DFT results

formula  space group  theory  result
BeGe20Si10N40  Pm, No. 6  DFT-HSE06  computed bandgap 3.92 eV
MgZrNb2Al3  P-6m2, No. 187  DFT-r2SCAN  cell volume per atom 17.8 Å³/atom
Pd3Te2  R32  DFT-r2SCAN  B0 86 GPa
AlB2-type YB2  P6/mmm  DFT-r2SCAN  α²F-weighted log-average phonon energy from r2SCAN 39.2 meV; clean-limit London penetration depth (r2SCAN) 45 nm; coherence length ξ of the defect-free superconductor calculated with the r2SCAN functional 739 nm; r2SCAN superconducting gap anisotropy on the Fermi surface 76 %; electron–phonon coupling constant times mean square phonon energy in r2SCAN 1009 meV²